KN3 (P4/mmm) by DFT-PBEsol → elastic stiffness c44 -0.64 GPa
ordered BaPdSi0.5Ge2.5 (Amm2), [010], [100] shear strain component = +3.6% by DFT-PBEsol (remark: doubtful) → strain energy 2.089 meV/atom
InGa2Sn (Fm-3m) by DFT-PBEsol (remark: without LO-TO splitting) → ω_max(Γ) 103 cm^-1
HfTaNbC3 (P4mm) by DFT-HSE06 → calculated energy gap 0.00 eV
CaMg3Te4 (Pm-3m) by DFT (LDA) (remark: doubtful: it includes the strain energy of another functional's geometry) → formation energy referenced to the Fm-3m phases of CaTe and MgTe 36.65 meV/atom
ordered GeAs0.25P0.75 (I4mm), 3 GPa by DFT-r2SCAN → atomic volume 17.8 Å³/atom
ordered GaTe0.75Se0.25 (Pm), [100], [010] shear strain component = +3% by rVV10 (remark: doubtful: the gap is so narrow that the bands may be crossed or inverted) → calculated energy gap 0.07 eV
Sr2GeTe5 (Cm) by DFT-PBEsol → atomic volume 33.2 Å³/atom
Li2TeI6 (R-3) by rVV10 → bulk modulus 17 GPa
zirconium germanate (ZrGeO4) (I41/a) by mBJ → calculated minimum direct energy gap 5.430 eV
Mo3WSe12 (P-1) by DFT-PBEsol → frequency of the lowest Γ-point optical mode (negative values denote imaginary frequencies) 30.51 cm^-1
Cs3F2Cl (P-3m1) by DFT-r2SCAN → frequency of the lowest Γ-point optical mode (negative values denote imaginary frequencies) 42.25 cm^-1, average electronic part of the relative permittivity 2.342, isotropically averaged refractive index n(λ → ∞) 1.530, Δn (n_e − n_o) 0.013
ScAuIn5 (P4/mmm) by optB88-vdW → DOS within ~0.2 eV of E_F 0.520 states/eV per atom
V2MoIr (P4/mmm) by MS-B86bl (remark: doubtful: it includes the strain energy of another functional's geometry) → enthalpy of formation -0.37 eV/atom
MgAg2SiTe4 (I-4) by PET-MAD-S 1.6 (machine-learned potential) → atomic volume 31.2 Å³/atom
Al3P2Sb (I-4m2), [001] axis strained uniaxially by +1% by DFT-PBEsol → frequency of the lowest Γ-point optical mode (negative values denote imaginary frequencies) 78.27 cm^-1, lattice thermal conductivity (κ_xx + κ_yy + κ_zz)/3 at 300 K 26.32 W m-1 K-1, 300 K lattice thermal conductivity (LTC) transverse to the c axis 30.77 W m-1 K-1, mean κ_lat of the monoisotopic crystal at T = 300 K 26.66 W m-1 K-1
RbLaO2 (R-3m), in the unit cell of KLaO2 by DFT-PBEsol → harmonic average of the effective mass of holes over crystal directions 1.095 m0
LaRu2Si2B (P4/mmm) by DFT-r2SCAN → D_calc 7.228 g cm⁻³, mean nearest-neighbor separation 2.322 Å, lattice parameter along the a axis 4.145 Å, lattice parameter c 5.457 Å, mean distance between the silicon site and the 6 closest atoms 2.608 Å
HCFC-31 (CH2ClF) (P21), 4 GPa by HSE06+BSE → binding energy of the lowest zero-momentum exciton 2.699 eV, lowest bright exciton energy 6.131 eV, n at 589 nm including e–h interaction 1.714
TaPd2 (Immm), +1.2% biaxial strain in the (001) plane by optPBE-vdW → calculated energy gap 0.00 eV
RhCu2 (Fd-3m) by PET-OMat-S (machine-learned potential) → enthalpy of formation 0.13 eV/atom
Rb2SBr4 (I4/mmm) by DFT (LDA) → atomic volume 33.9 Å³/atom
ordered Ag2SnSTe1.5Se0.5 (P1) by DFT-PBEsol → frequency of the lowest Γ-point optical mode (negative values denote imaginary frequencies) 24.74 cm^-1
zirconium(IV) sulfide (ZrS2) (Pbca) by PET-MAD-S 1.6 (machine-learned potential) → atomic volume 20.1 Å³/atom